{"formula": "InGaZnO₄ (amorphous, quench rate = 270 K/ps)", "case": "O atom (bonded to 1 In, 2 Ga and 1 Zn; 3.59 Å from the defect) at interstitial H (charge -1; as a hydroxyl; nearest metals Ga at 2.4 Å, In at 2.5 Å, Zn at 2.5 Å, In at 2.8 Å and In at 2.8 Å)", "xc": "r2SCAN", "remark": "not checked against measurements; a learned potential made the glass; metals trap two of the electrons, and in HSE06 such forms are almost never as stable as charge +1; includes a lasting rearrangement of the glass; without the cell's charged background, about 0.2 eV higher per unit of positive charge; with the core hole its sign may differ", "initial-state O 1s binding-energy shift (relative to its element's mean in the defect-free film) [eV]": 0.60, "initial-state O 1s binding-energy shift (relative to the same atom without the defect) [eV]": 0.00}